Computed values

## tetragonal intermetallic CaTiIr2 in P4/mmm
r2SCAN results
states at the Fermi level per eV per atom of its element (Ca 3d): 0.18
states at the Fermi level per eV per atom of its element (Ti 3d): 0.31
states at the Fermi level per eV per atom of its element (Ir 5d): 0.25

## orthorhombic dysprosium iron silicide (Dy3Fe2Si3) in Cmcm
r2SCAN results
states at the Fermi level per eV per atom of its element (Dy 5d): 0.51
states at the Fermi level per eV per atom of its element (Fe 3d): 1.21
states at the Fermi level per eV per atom of its element (Si 3p): 0.15

## hexagonal intermetallic Y6ZnIn2 in P-62m
r2SCAN results
states at the Fermi level per eV per atom of its element (Y 4d): 0.69
states at the Fermi level per eV per atom of its element (Zn 3d): 0.012
states at the Fermi level per eV per atom of its element (In 5s): 0.015
states at the Fermi level per eV per atom of its element (In 5p): 0.29

## orthorhombic intermetallic La2Mg5Ag3 in Cmc2_1
r2SCAN results
states at the Fermi level per eV per atom of its element (La 5d): 1.69
states at the Fermi level per eV per atom of its element (La 4f): 0.13
states at the Fermi level per eV per atom of its element (Ag 4d): 0.044

## Sc5Si4 in Pnma
r2SCAN results
states at the Fermi level per eV per atom of its element (Sc 3d): 1.09
states at the Fermi level per eV per atom of its element (Si 3p): 0.18

## tetragonal niobium iron germanide (Nb4FeGe) in P4/mcc
r2SCAN results
states at the Fermi level per eV per atom of its element (Nb 4d): 0.85
states at the Fermi level per eV per atom of its element (Fe 3d): 0.81
states at the Fermi level per eV per atom of its element (Ge 4s): 0.017
states at the Fermi level per eV per atom of its element (Ge 4p): 0.10

## orthorhombic intermetallic ZrNbCr in Imma
r2SCAN results
states at the Fermi level per eV per atom of its element (Zr 4d): 0.94
states at the Fermi level per eV per atom of its element (Nb 4d): 0.75
states at the Fermi level per eV per atom of its element (Cr 3d): 0.62

## CsTl2(CO3)2 in P-1
r2SCAN results
states at the Fermi level per eV per atom of its element (Tl 6s): 0.29
states at the Fermi level per eV per atom of its element (Tl 6p): 0.041
states at the Fermi level per eV per atom of its element (C 2p): 0.007
states at the Fermi level per eV per atom of its element (O 2p): 0.14

## rhombohedral intermetallic Ag6Zn in R-3m
r2SCAN results
states at the Fermi level per eV per atom of its element (Ag 4d): 0.039
states at the Fermi level per eV per atom of its element (Zn 3d): 0.004

## CaPd2Al10 in Cmcm
r2SCAN results
states at the Fermi level per eV per atom of its element (Ca 3d): 0.29
states at the Fermi level per eV per atom of its element (Pd 4d): 0.18
states at the Fermi level per eV per atom of its element (Al 3p): 0.22

## Yb3Si5 in P-62m
r2SCAN results
states at the Fermi level per eV per atom of its element (Yb 5d): 0.39
states at the Fermi level per eV per atom of its element (Yb 4f): 1.44
states at the Fermi level per eV per atom of its element (Si 3p): 0.23

## cubic intermetallic MnNiRhAl in F-43m
r2SCAN results
states at the Fermi level per eV per atom of its element (Mn 3d): 0.12
states at the Fermi level per eV per atom of its element (Ni 3d): 0.23
states at the Fermi level per eV per atom of its element (Rh 4d): 0.28
states at the Fermi level per eV per atom of its element (Al 3p): 0.21

## CsCl-type YPd
r2SCAN results
states at the Fermi level per eV per atom of its element (Y 4d): 0.66
states at the Fermi level per eV per atom of its element (Pd 4d): 0.17

## tetragonal intermetallic MgRh5In4 in P4/mmm
r2SCAN results
states at the Fermi level per eV per atom of its element (Rh 4d): 0.31
states at the Fermi level per eV per atom of its element (In 5s): 0.011
states at the Fermi level per eV per atom of its element (In 5p): 0.14

## Li8Zn2Ge3 in R-3c
r2SCAN results
states at the Fermi level per eV per atom of its element (Zn 3d): 0.008
states at the Fermi level per eV per atom of its element (Ge 4s): 0.003
states at the Fermi level per eV per atom of its element (Ge 4p): 0.26

## NaClF5 in Cmcm
r2SCAN results
states at the Fermi level per eV per atom of its element (Cl 3p): 0.23
states at the Fermi level per eV per atom of its element (F 2p): 0.066

## MnCoZnGa in I-42m
r2SCAN results
states at the Fermi level per eV per atom of its element (Mn 3d): 0.29
states at the Fermi level per eV per atom of its element (Co 3d): 0.70
states at the Fermi level per eV per atom of its element (Zn 3d): 0.009
states at the Fermi level per eV per atom of its element (Ga 4s): 0.025
states at the Fermi level per eV per atom of its element (Ga 4p): 0.20

## monoclinic intermetallic Ti2Nb3Zn2 in C2/m
r2SCAN results
states at the Fermi level per eV per atom of its element (Ti 3d): 1.19
states at the Fermi level per eV per atom of its element (Nb 4d): 0.89
states at the Fermi level per eV per atom of its element (Zn 3d): 0.018

## orthorhombic intermetallic LaZn6 in Pnma
r2SCAN results
states at the Fermi level per eV per atom of its element (La 5d): 1.09
states at the Fermi level per eV per atom of its element (La 4f): 0.12
states at the Fermi level per eV per atom of its element (Zn 3d): 0.010

## monoclinic intermetallic Au2ZnAl in Cm
r2SCAN results
states at the Fermi level per eV per atom of its element (Au 5d): 0.059
states at the Fermi level per eV per atom of its element (Zn 3d): 0.006
states at the Fermi level per eV per atom of its element (Al 3p): 0.22

## BiCu2O3 in C2/m
r²SCAN+U results
states at the Fermi level per eV per atom of its element (Bi 6s): 0.001
states at the Fermi level per eV per atom of its element (Bi 6p): 0.005
states at the Fermi level per eV per atom of its element (Cu 3d): 0.062
states at the Fermi level per eV per atom of its element (O 2p): 0.024

## NaCu4Sb2 in R-3m
r2SCAN results
states at the Fermi level per eV per atom of its element (Cu 3d): 0.11
states at the Fermi level per eV per atom of its element (Sb 5s): 0.017
states at the Fermi level per eV per atom of its element (Sb 5p): 0.50

## ScZrMnCo3 in R3m
r2SCAN results
states at the Fermi level per eV per atom of its element (Sc 3d): 0.49
states at the Fermi level per eV per atom of its element (Zr 4d): 0.47
states at the Fermi level per eV per atom of its element (Mn 3d): 0.55
states at the Fermi level per eV per atom of its element (Co 3d): 0.63

## tetragonal Hf2Co2Pt2ZnAl in P-4m2
r2SCAN results
states at the Fermi level per eV per atom of its element (Hf 5d): 0.43
states at the Fermi level per eV per atom of its element (Co 3d): 0.22
states at the Fermi level per eV per atom of its element (Pt 5d): 0.14
states at the Fermi level per eV per atom of its element (Zn 3d): 0.007
states at the Fermi level per eV per atom of its element (Al 3p): 0.18

## hexagonal intermetallic YPd3Sn2 in P6_3/mmc
r2SCAN results
states at the Fermi level per eV per atom of its element (Y 4d): 0.89
states at the Fermi level per eV per atom of its element (Pd 4d): 0.26
states at the Fermi level per eV per atom of its element (Sn 5s): 0.054
states at the Fermi level per eV per atom of its element (Sn 5p): 0.47

## orthorhombic intermetallic Mg7Ga5Sn in Imm2
r2SCAN results
states at the Fermi level per eV per atom of its element (Ga 4s): 0.12
states at the Fermi level per eV per atom of its element (Ga 4p): 0.42
states at the Fermi level per eV per atom of its element (Sn 5s): 0.077
states at the Fermi level per eV per atom of its element (Sn 5p): 0.56

## monoclinic intermetallic Sr3Ag4Zn2 in C2/m
r2SCAN results
states at the Fermi level per eV per atom of its element (Sr 4d): 0.60
states at the Fermi level per eV per atom of its element (Ag 4d): 0.029
states at the Fermi level per eV per atom of its element (Zn 3d): 0.005

## tetragonal neodymium cobalt silicide (NdCoSi) in P4/nmm
r2SCAN results
states at the Fermi level per eV per atom of its element (Nd 5d): 0.40
states at the Fermi level per eV per atom of its element (Co 3d): 0.30
states at the Fermi level per eV per atom of its element (Si 3p): 0.19

## tetragonal lanthanum nickel palladium antimonide (La2NiPd3Sb4) in P-4m2
r2SCAN results
states at the Fermi level per eV per atom of its element (La 5d): 0.47
states at the Fermi level per eV per atom of its element (La 4f): 0.094
states at the Fermi level per eV per atom of its element (Ni 3d): 0.65
states at the Fermi level per eV per atom of its element (Pd 4d): 0.21
states at the Fermi level per eV per atom of its element (Sb 5s): 0.029
states at the Fermi level per eV per atom of its element (Sb 5p): 0.30

## monoclinic La4GeTeSe2 in P2/m
r²SCAN+rVV10 results
states at the Fermi level per eV per atom of its element (Se 4p): 0.054

## InSn in Cmmm
r2SCAN results
states at the Fermi level per eV per atom of its element (In 5s): 0.14
states at the Fermi level per eV per atom of its element (In 5p): 0.28
states at the Fermi level per eV per atom of its element (Sn 5s): 0.081
states at the Fermi level per eV per atom of its element (Sn 5p): 0.44

## orthorhombic palladium tin antimonide (Pd4SnSb3) in Imm2
r2SCAN results
states at the Fermi level per eV per atom of its element (Pd 4d): 0.20
states at the Fermi level per eV per atom of its element (Sn 5s): 0.097
states at the Fermi level per eV per atom of its element (Sn 5p): 0.33
states at the Fermi level per eV per atom of its element (Sb 5s): 0.072
states at the Fermi level per eV per atom of its element (Sb 5p): 0.42